Mg3V2O8 [R-3m] | r2SCAN | lowest q = 0 optical phonon frequency ν_opt (minus sign if imaginary) 177.9 cm^-1 | mean electronic dielectric constant ε_∞ 3.471 | n_∞ (orientational average) 1.863 | signed birefringence (n_ε − n_ω) 0.039
Ga2B2P3Sb [R3m] | PBEsol | lowest q = 0 optical phonon frequency ν_opt (minus sign if imaginary) 66.79 cm^-1
ZrAgGa2 [P4/mmm], at 4.5 GPa | HSE06 | lowest q = 0 optical phonon frequency ν_opt (minus sign if imaginary) 100.9 cm^-1
BiBr3 [C2/m, monoclinic] | rVV10 | lowest q = 0 optical phonon frequency ν_opt (minus sign if imaginary) 33.32 cm^-1